Calculated properties

aqueous [Co(C2H3O2)(OH)(H2O)4]⁺, octahedral, singlet, ligand bound by 1 carboxyl O; ligand, in any protonation state: acetate by ωB97M-V/SMD//B3LYP-D4 with no outer waters => Co charge in Knizia's intrinsic atomic orbital scheme 1.47 e, ligand IAO charge, acetate -0.55 e, IAO charge per coordinated H2O (avg.) 0.16 e, q_IAO(OH ligand) -0.55 e, charge of the most positive hydrogen atom in the intrinsic atomic orbital basis 0.447 e